First-principles data

According to DFT-r2SCAN, substitutional Ta on the W site (site 5 of 5) in CuIr5MoW5 in Pm (1 in 10) has a length of lattice vector a of 5.556 Å, a unit-cell parameter b of 4.450 Å, a c lattice constant of 7.314 Å, an average bond length at the dopant site (12 nearest neighbors) of 2.767 Å and a per-atom volume change ΔV/V_0 of 0.596 %.

According to DFT-PBEsol, the (11-20) face of NiRu in P3m1 (6.6 Å film) has an electron work function of 4.64 eV.

At the DFT-r2SCAN level, a neutral Sr vacancy in SrCu2Al3 in Cmcm (24-atom cell, from the pure elements) shows an E_form of 2.32 eV.

According to DFT-HSE06, substitutional S on the N site (next to 4 Ga and 2 Sc) in AlGa2Sc2N5 in C2/m (1 in 15) has a calculated largest gap near E_F of 2.009 eV and a calculated gap between the highest occupied and lowest unoccupied levels of 0.000 eV.

According to DFT-PBEsol, Ba2Ca3Ag2 in C2/m has an electronic density of states near the Fermi level (within about 0.2 eV) of 0.919 states/eV per atom.

According to BEEF-vdW, the (001) face of alpha-Rb2Te (10.9 Å film) (remark: doubtful: it includes the strain energy of another functional's geometry) has a surface energy of 0.25 J/m².

According to WC, RhCs3F6 in R-3 has a calculated largest gap near E_F of 2.106 eV and a calculated gap between the highest occupied and lowest unoccupied levels of 2.106 eV.

According to PET-OMat-S (machine-learned potential), TiNb5CoNi5 in Imm2 has a volume of 14.3 Å3/atom.